DFT results

| formula | case | theory | remark | length of the shortest phosphorus–indium bond [Å] | longest P–In bond length [Å] | surface–adsorbate P–Si bond length [Å] |
|---|---|---|---|---|---|---|
| InP(110) (clean surface) | surface P atom (bonded to 3 In, and to Si of the adsorbate; 0.4 Å below the adsorbate-free surface's top heavy atom) beside reacted SiHCl3 (split into Cl2HSi (on P) and Cl (on In)), coverage 0.68 per nm² | r2SCAN+rVV10 | other products may be lower | 2.57 | 2.67 | 2.20 |